First-principles data

When Bi(Ge) (site 1 of 3) in Ge5Si7 (P2, monoclinic) (1 in 10) is calculated with r2SCAN+SOC, the substitution energy is 1.70 eV.
We ran r2SCAN+D3(BJ)-ATM on CaYCu2Ga4 (Amm2, orthorhombic) and found that its formation energy from the elements is -0.51 eV atom⁻¹.